First-principles data

[DD-r2SCAN] alpha-quartz silica [#154], H_{i} center, N↑ − N↓ equivalent to 0 μB at q = +1 and 1 μB at q = 0 (remark: one charge is never the lowest (negative U); such values missed their lab check): relaxation energy in charge state +1, from the equilibrium geometry of charge state 0 = 5.86 eV
[r2SCAN+rVV10] Ru(0001) surface with a 1/4 ML p(2×2) oxygen adlayer in hcp hollow sites, O atom (bonded to H and C, and to Ru of the surface; donating an H bond to O) of intact adsorbed tBuOH, adsorbed at an areal density of 0.99/nm²: O–H bond length = 0.97 angstrom, O–C bond length = 1.48 angstrom, interatomic distance of the O-Ru bond (adsorbate to substrate) = 2.23 angstrom, H···O distance of the donated hydrogen bond = 2.01 angstrom, height above the topmost non-hydrogen atom of the adsorbate-free surface = 1.0 angstrom
[r2SCAN+rVV10] amorphous Ta2O5 with 4.7 OH per nm², reaction C4H9S* → C4H8 + S* + H* at a full inhibitor layer of butanethiol (bound by BuSH + OH* → C4H9S* + H2O; 3.1 per nm²), 1.27 nm² cell (remark: one patch of a glass that a learned potential made; the slab has a lower form): H–O separation at the saddle point for the bond that forms = 1.26 angstrom, S–C separation at the saddle point for the bond that breaks = 2.58 angstrom, C–H separation at the saddle point for the bond that breaks = 1.36 angstrom, lower limit of the transition-state imaginary frequency = 1014 1/cm, zero-point energy change from the reactant state to the transition state = -0.19 eV
[HSE06 at r2SCAN's lattice] monoclinic hafnia [#14], Si_{Hf}-Cu_{i} pair, charge -1, C1 symmetry, local vibrational mode: the highest of 2, mainly a stretch of O-Si (remark: its lab check passed, but had no case like this; may lie within the host's longitudinal optical band): harmonic frequency = 865 1/cm